DFT (r2SCAN) predicts that LaRu2GeP [I4mm, no. 107] has a states at the Fermi level of 0.46 per eV per atom. DFT (r2SCAN) gives Zr3PdPt2InAl2 [Amm2, no. 38] a permittivity at 633 nm (ε1) of 6.9 and a permittivity at 633 nm (ε2) of 33.